r²SCAN gives Nb6InBi (space group Pm-3, #200) a saturation magnetization of 0.049 T and a spin polarization of the density of states at the Fermi level of -9 %. r²SCAN+rVV10 gives Eu(H2PO4)2·H2O (space group P-1) a saturation magnetization of 0.41 T. r²SCAN gives HfMn2Pt9 (space group P4/mmm, #123) a saturation magnetization of 0.59 T and a spin polarization of the density of states at the Fermi level of 25 %. r²SCAN predicts that Li2EuScF8 (space group I-4) has a saturation magnetization of 0.51 T. r²SCAN gives Ba3Sr7Ga4 (space group C2/m) a saturation magnetization of 0.038 T and a spin polarization of the density of states at the Fermi level of -76 %. r²SCAN predicts that EuMgRuH6 (space group F-43m) has a saturation magnetization of 0.92 T. r²SCAN gives Y3ZnSn3 (space group C2/m, #12) a saturation magnetization of 0.031 T and a spin polarization of the density of states at the Fermi level of 2 %. r²SCAN gives Fe2Rh4ZnAl (space group P4/mmm, #123) a saturation magnetization of 0.99 T and a spin polarization of the density of states at the Fermi level of 51 %.